DFT results

Q: What does r2SCAN meta-GGA give for Pb2HgCl4 (space group C2/m)?
A: The lattice parameter along the a axis is 16.38 Å, the cell length b is 4.339 Å, the c is 7.812 Å, the mass density is 4.941 g/cm³, the mean nearest-neighbour distance is 2.901 Å and the interaxial angle β in the conventional cell is 113.6 deg.

Task: estimate the GAM result for Ag3Zr2 (space group I4/mmm).
Answer: atomic volume 20.5 Å^3/atom

Task: estimate the r2SCAN-L result for SnPt2Y (space group Fm-3m).
Answer: enthalpy of formation -0.89 eV/atom

Task: estimate the AM05 result for AlSiP (space group Cm).
Answer: atomic volume 20.5 Å^3/atom

Task: estimate the SCAN+rVV10 result for Si2Sn (space group P4/nmm).
Answer: enthalpy of formation 0.34 eV/atom

Q: What does PET-OMAD-S (machine-learned potential) give for ordered Sr0.8Ba0.2S (space group I4/mmm) (remark: without LO-TO splitting)?
A: The highest phonon wavenumber at q = 0 (without LO–TO splitting) is 263 cm-1.

Task: estimate the r2SCAN-L result for CoIrMnGe (space group F-43m) (P = 6 GPa).
Answer: net magnetic moment μ 1.25 μB per atom

Task: estimate the r2SCAN meta-GGA result for Hf2Si (space group I4/mcm).
Answer: atomic volume 18.5 Å^3/atom

Task: estimate the DFT (PBEsol) result for AgGa5S8 (space group F-43m).
Answer: lowest q = 0 optical phonon frequency ν_opt (minus sign if imaginary) 50.20 cm-1

Q: What does optB88-vdW give for antiperovskite SnCa3O (ε_biax = +1.5% in the (111) plane, all other strains zero)?
A: The computed band gap is 0.00 eV.

Q: What does DFT-LDA give for Mg3BeSeTe3 (space group P3m1)?
A: The computed band gap is 1.68 eV.

Task: estimate the HISS result for Pd5Mg (space group Cmmm) (+2.4% (001) biaxial strain).
Answer: D(E) averaged from about 0.2 eV below to about 0.2 eV above EF 0.493 states/eV per atom, elastic strain energy 4.224 meV atom⁻¹ and mean in-plane stress (negative in compression) 1.614 GPa

Q: What does HSE06 hybrid DFT give for SnZnCu2S2Te2 (space group Fmm2) (P = 2 GPa)?
A: The atomic volume is 23.6 Å^3/atom.

Task: estimate the DFT (PBEsol) result for PtRh2Ru (space group I-4m2).
Answer: θD from the mean sound velocity 475.1 K

Q: What does r2SCAN meta-GGA give for Cu3N (space group P6_322)?
A: The lowest q = 0 optical phonon frequency ν_opt (minus sign if imaginary) is -57.02 cm-1.

Q: What does PET-MAD-S 1.6+D3(BJ) (machine-learned potential) give for YLiOS (space group P4/nmm)?
A: The atomic volume is 15.4 Å^3/atom.